AgSnCl3 (space group #1) by DD-r²SCANH -> calculated minimum direct energy gap 5.145 eV
beta-V2O5 (space group P21/m), +1% biaxial strain in the (001) plane by MS-PBEl -> calculated bandgap energy 1.69 eV; vs measured: unstrained V2O5 (Pmmn): band gap 2.23 eV
CsKSn2As2 (space group #156) by HSE -> electron effective mass 0.12 m₀
Sr4InSi3 (space group #25) by GGA-PBEsol -> cell volume per atom 28.9 Å³/atom